Relaxed structures from a DFT study of these cases:
- the reaction Sn(NMe3)* + NMe3(g) → Sn(NMe3)2* at a top Sn atom (originally bonded to 6 F) on SnF4(001)
- the reaction Sn(NMe3)2* + 4 F* → Sn vacancy + SnF4(NMe3)2(g) at a top Sn atom (originally bonded to 6 F) on SnF4(001)
- the reaction Sn* + 4 F* → Sn vacancy + SnF4(g) at a top Sn atom (originally bonded to 6 F) on SnF4(001)
- the reaction Sn* + 4 F* + 2 NMe3(g) → Sn vacancy + SnF4(NMe3)2(g) at a top Sn atom (originally bonded to 6 F) on SnF4(001)
- the etch reaction SnF4(s) + 2 NMe3(g) → SnF4(NMe3)2(g) of bulk SnF4 (I4/mmm)
- a top Sn atom (originally bonded to 6 F) carrying 1 NMe3 on SnF4(001)
- a top Sn atom (originally bonded to 6 F) carrying 2 NMe3 on SnF4(001)

They can include metastable forms and reference structures, such as a clean host or a free molecule. Learned potentials proposed many of the starting structures, and made any amorphous part.

A slab (C6F120H18N2Sn30), relaxed in r2SCAN+rVV10 with the first 40 atoms held:
176
Lattice="12.8433 0 0 0.0001 12.8432 0 0 0 30" pbc="T T F"
F 6.421 -0.001 6
F 2.568 1.284 6
F 11.558 2.568 6
F 7.705 3.852 6
F 3.853 5.136 6
F 0 6.421 6
F 8.99 7.705 6
F 5.137 8.99 6
F 1.284 10.274 6
F 10.274 11.558 6
Sn 6.421 -0.001 7.871
F 4.495 0.642 7.851
F 10.916 0.641 7.852
Sn 2.568 1.284 7.872
F 0.641 1.926 7.852
F 7.064 1.926 7.851
Sn 11.558 2.568 7.872
F 3.21 3.21 7.852
F 9.632 3.211 7.852
Sn 7.705 3.852 7.872
F 5.779 4.495 7.852
F 12.201 4.494 7.852
Sn 3.852 5.137 7.872
F 1.926 5.779 7.852
F 8.348 5.779 7.852
Sn -0.001 6.421 7.871
F 4.495 7.063 7.851
F 10.916 7.063 7.852
Sn 8.99 7.705 7.872
F 0.642 8.347 7.852
F 7.063 8.348 7.852
Sn 5.137 8.989 7.872
F 3.21 9.632 7.852
F 9.633 9.632 7.852
Sn 1.284 10.274 7.872
F 5.779 10.916 7.852
F 12.201 10.916 7.852
Sn 10.274 11.558 7.872
F 1.927 12.2 7.852
F 8.348 12.2 7.852
F 2.583 1.284 9.762
F 5.199 2.585 9.843
F 11.541 2.573 9.759
F 1.282 3.875 9.752
F 7.711 3.85 9.763
F 3.858 5.142 9.76
F 10.269 5.142 9.828
F 0.004 6.424 9.761
F 2.588 7.72 9.82
F 8.979 7.708 9.761
F 5.142 8.985 9.763
F 11.55 8.988 9.811
F 1.289 10.264 9.759
F 3.883 11.518 9.806
F 10.259 11.564 9.761
F 6.425 12.841 9.759
F 12.829 12.834 9.751
F 8.933 1.289 9.88
F 6.412 6.384 9.862
F 7.681 10.3 9.87
Sn 12.836 0 11.642
F 4.566 0.615 11.636
F 0.594 1.944 11.581
F 3.228 3.263 11.615
Sn 1.282 3.855 11.641
F 1.909 12.159 11.6
F 10.918 0.636 11.67
Sn 5.129 2.564 11.732
F 9.639 3.214 11.724
F 12.211 4.503 11.692
Sn 10.273 5.142 11.718
F 1.919 5.778 11.695
F 8.351 5.781 11.736
F 4.485 7.039 11.724
F 10.914 7.07 11.705
Sn 2.569 7.706 11.709
F 7.055 8.345 11.714
F 0.648 8.362 11.681
Sn 11.559 8.995 11.702
F 9.636 9.641 11.706
F 12.205 10.921 11.664
Sn 3.846 11.559 11.695
Sn 8.992 1.289 11.768
F 5.812 4.458 11.806
Sn 6.421 6.416 11.75
F 3.223 9.64 11.753
Sn 7.703 10.269 11.759
F 5.778 10.96 11.81
F 8.291 12.222 11.801
F 7.037 1.888 11.873
F 2.505 1.299 13.219
F 0.073 0.045 13.532
F 1.323 3.778 13.533
F 9.103 1.286 13.648
F 4.915 2.39 13.625
F 11.662 2.514 13.64
F 3.87 5.081 13.632
F 10.343 5.127 13.603
F 6.425 6.433 13.633
F 0.024 6.458 13.624
F 2.528 7.708 13.594
F 11.591 8.992 13.59
F 1.242 10.337 13.605
F 7.739 10.261 13.642
F 10.398 11.562 13.608
F 3.784 11.766 13.588
F 7.772 3.853 13.742
F 9.001 7.727 13.659
F 5.12 8.98 13.652
Sn 2.698 1.31 15.081
Sn 11.652 2.558 15.523
F 3.129 3.225 15.522
F 12.302 4.488 15.496
Sn 3.903 5.18 15.522
F 1.954 5.812 15.514
F 8.393 5.75 15.545
Sn 0.026 6.454 15.512
F 4.486 7.096 15.496
F 3.137 9.646 15.504
Sn 1.265 10.345 15.493
Sn 10.22 11.59 15.502
F 1.87 12.33 15.479
F 0.848 1.895 15.572
Sn 7.735 3.743 15.649
F 5.799 4.53 15.603
F 10.933 7.052 15.564
Sn 8.977 7.674 15.551
F 7.061 8.331 15.647
F 0.616 8.414 15.606
Sn 5.14 9.092 15.556
F 9.7 9.612 15.6
F 12.166 10.942 15.607
F 11.139 0.597 15.657
F 7.047 1.976 15.74
F 9.768 3.205 15.67
F 5.682 10.909 15.701
F 8.456 12.237 15.659
F 4.004 0.825 16.327
H 7.79 10.709 17.15
H 7.13 0.137 17.293
F 11.935 2.618 17.383
F 3.788 5.096 17.394
F 0.039 6.411 17.389
F 9.039 7.709 17.431
F 4.929 8.801 17.423
F 1.309 10.469 17.373
F 7.84 4.068 17.507
F 10.375 11.459 17.483
H 12.412 0.399 18.045
F 9.533 1.05 18.057
H 6.552 10.03 18.215
C 7.547 10.474 18.181
H 5.693 12.384 18.15
C 6.708 12.769 18.271
H 8.272 9.788 18.612
H 12.63 11.626 18.769
H 6.699 0.835 18.871
N 7.526 11.737 18.967
C 12.642 12.696 18.957
H 0.79 0.146 19.314
Sn 9.58 12.444 19.335
H 11.318 2.184 19.369
N 11.633 0.188 19.988
F 9.961 10.684 20.045
H 5.919 11.043 20.127
C 11.633 1.65 20.258
C 6.923 11.438 20.294
H 12.647 1.953 20.533
H 7.531 10.692 20.802
F 8.965 0.533 20.922
H 6.881 12.346 20.888
H 10.946 1.853 21.075
H 12.026 11.248 21.052
C 11.966 12.315 21.245
H 0.082 12.689 21.613
H 11.189 12.509 21.981

A molecule (C6F4H18N2Sn), relaxed in r2SCAN+rVV10:
31
C6F4H18N2Sn
Sn 0.125 0.008 -0.001
F 2 0.15 0.517
F -1.753 -0.146 -0.545
F -0.368 0.05 1.892
F 0.686 -0.017 -1.872
N -0.142 2.248 -0.054
C -1.365 2.598 0.704
C 1.03 2.901 0.565
C -0.291 2.691 -1.457
H -1.255 2.258 1.731
H -2.215 2.093 0.253
H -1.508 3.682 0.675
H 0.887 3.986 0.561
H 1.926 2.637 0.009
H 1.137 2.543 1.587
H -0.462 3.772 -1.48
H -1.135 2.171 -1.904
H 0.608 2.439 -2.013
N 0.164 -2.247 0.055
C -0.842 -2.717 1.033
C 1.508 -2.72 0.446
C -0.181 -2.762 -1.289
H -0.585 -2.342 2.019
H -0.861 -3.811 1.033
H -1.816 -2.326 0.748
H 1.516 -3.815 0.471
H 2.239 -2.357 -0.271
H 1.757 -2.322 1.427
H -1.155 -2.371 -1.574
H 0.56 -2.419 -2.006
H -0.207 -3.856 -1.261
